Calculated properties

| Crystal | Space group | Case | Theory | Remark | Result |
|---|---|---|---|---|---|
| Co5NiRh (11-20) surface | R3m | thickness t = 6.3 Å | DFT-PBEsol | - | electronic DOS in a window of about ±0.2 eV centered on the Fermi energy 1.244 states/eV per atom; spin polarization near the Fermi level -57.35 %; maximum spin magnetic moment on a single atom 1.968 Bohr magnetons |
| Bi2GeTe4 | R-3m | Hg on the Bi site (HgBi), with 12.5% mercury | r²SCAN+rVV10 | - | unit cell dimension a 4.318 Å; lattice parameter c 41.79 Å; mean dopant-site bond length (CN = 6) 3.340 Å; atomic volume change ΔΩ/Ω_0 -1.137 % |
| BiIn2Pd8 | Cmmm | Sn on the In site (SnIn), 1 out of 6 | DFT-PBEsol | - | electronic DOS in a window of about ±0.4 eV centered on the Fermi energy 0.437 states/eV per atom |
| Hf3Si2 | P4/mbm | - | MGGAC | - | electronic DOS in a window of about ±0.4 eV centered on the Fermi energy 0.580 states/eV per atom |
| Cd2O5Zn3 | Imm2 | Cu on the Zn site (CuZn) (site 1 of 2), 1 out of 9 | r²SCAN+D4 | doubtful: it includes the strain energy of another functional's geometry | substitutional energy 2.55 eV |
| Ge2SbSe3 | P2_1/m | two-dimensional crystal, 2-layer | DFT-HSE06 | - | workfunction 5.20 eV |
| Cd2OTe (110) surface | I-42d | thickness t = 8.2 Å | N12-SX | doubtful: this k-mesh is coarse for a metal | EA 4.07 eV |
| BiHfO6Sr2 | P2_1/c | - | MACE-MPA-0 (machine-learned potential) | - | E_form -2.75 eV/atom |